First-principles data

[r²SCAN+rVV10] SnMoO4 [P213]: ΔHf = -1.9 eV per atom
[HSE] CuGaGe2P4 [I-42m]: ΔHf = -0.2 eV per atom
[r²SCAN] NaYHg2 [Fm-3m]: ΔHf = -0.4 eV per atom
[r²SCAN] ScIr2In [Fm-3m]: ΔHf = -0.7 eV per atom